VSe (space group #62) by PBEsol (remark: doubtful: two programs disagree under PBEsol) => extinction coefficient at 589 nm 2.765
Mn2Co2Ni5 (space group #12) by PBEsol (remark: doubtful: two programs disagree under PBEsol) => extinction coefficient at 589 nm 4.678
HfZrTiN2 (space group #8) by PBEsol (remark: doubtful: two programs disagree under PBEsol) => extinction coefficient at 589 nm 2.833
ZrW2MoSe5S3 (space group Pm) by rSCAN (remark: doubtful) => extinction coefficient at 589 nm 0.603
ordered OsSi0.5Ge0.5 (space group #4) by HSE06 (remark: doubtful: two programs disagree under PBEsol) => extinction coefficient at 589 nm 0.633
ZrSe (space group #109) by mTASK (remark: doubtful) => extinction coefficient at 589 nm 2.402
Pd5Pt7Al4 (space group #38) by TM (remark: doubtful) => extinction coefficient at 589 nm 3.901
FeRuAl6 (space group #31) by HSE06 (remark: doubtful: two programs disagree under PBEsol) => extinction coefficient at 589 nm 1.223, n(193 nm) 1.639
ScBiO3 (space group P-1), neutral Sc-on-Bi antisite, 30-atom cell by r²SCAN => extinction coefficient at 589 nm 0.000
RbCsAu4AsP (space group #22) by revPBE0 (remark: doubtful) => extinction coefficient at 589 nm 0.000
Ta2NbMoB4 (space group Amm2) by r²SCAN (remark: doubtful: two programs disagree under PBEsol) => extinction coefficient at 589 nm 3.260, extinction coefficient at 193 nm 2.376
ordered Cd0.75Hg0.25S (space group #221) by mTASK (remark: doubtful) => extinction coefficient at 589 nm 0.105